Computed values

[rev-vdW-DF2] HfBr4* dissociation to HfBr3* + Br* over Si-terminated HfSi(210) (lattice constants b < c < a): d(Hf–Br) at the transition state for the bond being cleaved = 3.53 Å, magnitude of the imaginary vibrational wavenumber at the saddle point, slab kept rigid = 69 1/cm, net charge on the adsorbate at the saddle point (Bader partitioning) = -0.79 e, ZPVE correction to the forward barrier height = -0.01 eV